DFT results

We ran r2SCAN+rVV10//rev-vdW-DF2 on CO adsorbed on Al-terminated RuAl(100) precovered with 11.2 CO per nm² (1.07 nm² cell) (remark: the same calculation in rev-vdW-DF2 missed its lab check on clean surfaces; it binds differently on the clean surface) and found that its change in adsorption energy from the clean surface (positive if weaker) is 0.78 eV.